When δ-Al$_{3}$Ni$_{2}$ (+4.5% shear strain between [1-100] and [11-20]) is calculated with rSCAN, the calculated VBM–CBM gap is 0.00 eV.
We ran DFT (PBEsol) on VIrCoGe (P4mm) (remark: without LO-TO splitting) and found that its highest-frequency Γ mode without LO–TO splitting is 288 cm⁻¹.
We ran hybrid DFT (HSE06) on ScTa$_{2}$Ga$_{4}$ (I4/mmm) and found that its volume per atom is 17.2 Å^3/atom.
We ran DFT (r2SCAN) on C$_{18}$H$_{8}$N$_{4}$Te$_{2}$ (C2/m) (-2% biaxial strain in the (001) plane) and found that its density of states within about 0.4 eV of the Fermi energy is 0.134 states/eV per atom.